Simulation summary

| Formula | Space group | Method | Bulk modulus K [GPa] |
|---|---|---|---|
| AlPt5Hf | P4/mmm | DFT (PBEsol) | 219 |
| La2In3GaAl4 | Amm2 | DFT (PBEsol) | 67 |
| Mg3BeTeS3 | R3m | DFT (PBEsol) | 58 |
| ordered Si2.5Ge1.5C | R3m | MACE-MPA-0 (machine-learned potential) | 79 |
| ordered Na0.5Li0.5AlSe2 | I-4 | DFT (PBEsol) | 34 |
| AgBTe2 | C2/m | PET-MAD-S 1.6 (machine-learned potential) | 35 |
| Ti2PtIn | P4/mmm | SevenNet-l3i5 (machine-learned potential) | 136 |
| GaZnLa | Imm2 | PET-MAD-S 1.6 (machine-learned potential) | 34 |